## zinc-blende GaAs (F-43m, #216), interstitial H atom paired with a Mg atom occupying a Ga lattice site (H_i–Mg_Ga), charge -1, spin 1/2, about Cs symmetry, nucleus: As with 1 H at 1.71 Å, 3 Ga at 2.45 to 2.57 Å and 1 Mg at 2.58 Å, 1.71 Å from the atom with the most spin
HSE06 results
remark: this charge is never the stable one; not fully relaxed; the isotropic part lacks core polarization; in a test radical the isotropic part was over 25% off the all-electron value
isotropic ⁷⁵As hyperfine coupling a: 620 MHz
axial ⁷⁵As hyperfine coupling b (A∥ = a + 2b): 28.2 MHz